Calculations on the product complex of the gas-phase ligand exchange AlHCl2 + SiH4 → AlH2Cl + SiH3Cl (singlet) with ωB97X-D3(BJ) yield a length of the Al–Cl bond that is cleaved in the reaction of 2.49 Å, a Mayer bond order (MBO) of the Al–Cl bond cleaved during the reaction of 0.37, a length of the Si–H bond that is cleaved in the reaction of 3.73 Å, a Mayer bond order (MBO) of the Si–H bond cleaved during the reaction of 0.00, an Al–H distance (bond formed in the reaction) of 1.58 Å and an Al-H Mayer bond order (bond formed by the reaction) of 0.96.

With ωB97X-D3(BJ), we obtain for Al(CH$_3$O)Cl$_2$ + CH$_3$OH → Al(CH$_3$O)$_2$Cl + HCl (gas-phase protonolysis) an Al–Cl bond distance (reacting bond, first reactant) of 2.08 Å, a Mayer bond index for the Al-Cl bond that reacts in the first reactant of 1.22, a Hirshfeld stockholder charge of the first reactant's aluminum atom of 0.60 e, a H–O interatomic distance for the bond undergoing reaction in the second reactant of 0.96 Å and a Mayer's bond order for the reacting hydrogen-oxygen bond in the second-listed reactant of 0.98.

With ωB97X-D3(BJ), we obtain for the post-reaction complex for the gas-phase ligand metathesis VCl$_4$ + Al(C$_2$H$_5$)$_3$ → V(C$_2$H$_5$)Cl$_3$ + Al(C$_2$H$_5$)$_2$Cl (doublet spin state) an Al–Cl distance (bond formed in the reaction) of 2.27 Å and an Al-Cl Mayer bond order (bond formed by the reaction) of 0.64.

With ωB97X-D3(BJ), we obtain for the pre-reaction complex of the gas-phase ligand exchange HfHCl$_3$ + AlH$_3$ → HfH$_2$Cl$_2$ + AlH$_2$Cl (multiplicity: singlet) an Al–Cl distance (bond formed in the reaction) of 4.10 Å and an Al-Cl Mayer bond order (bond formed by the reaction) of 0.00.

Calculations on the reactant complex of the gas-phase ligand exchange Mo((CH3)3CN)2Cl2 + Al(CH3)3 → Mo((CH3)3CN)2(CH3)Cl + Al(CH3)2Cl (multiplicity: singlet) with ωB97X-D3(BJ) yield an Al–Cl distance (bond formed in the reaction) of 3.74 Å and an Al-Cl Mayer bond order (bond formed by the reaction) of 0.00.

Calculations on the transition state for the gas-phase ligand-exchange reaction AlH$_2$Cl + SiH$_4$ → AlH$_3$ + SiH$_3$Cl (reaction path with spin multiplicity 1) with ωB97X-D3(BJ) yield a r_Al–Cl (breaking bond) of 2.26 Å, a Mayer bond order of the scissile aluminum–chlorine bond of 0.66, a r_Si–H (breaking bond) of 1.71 Å, a Mayer bond order of the scissile silicon–hydrogen bond of 0.46, a d(Al–H) of the forming bond of 1.67 Å and a Mayer bond order of the developing aluminum–hydrogen bond of 0.46.

Calculations on the post-reaction complex for the gas-phase ligand metathesis Pt(CH$_3$)Cl(CO)$_2$ + Al(CH$_3$)$_3$ → Pt(CH$_3$)$_2$(CO)$_2$ + Al(CH$_3$)$_2$Cl (multiplicity: singlet) with ωB97X-D3(BJ) yield an Al–Cl distance (bond formed in the reaction) of 2.17 Å and an Al-Cl Mayer bond order (bond formed by the reaction) of 0.99.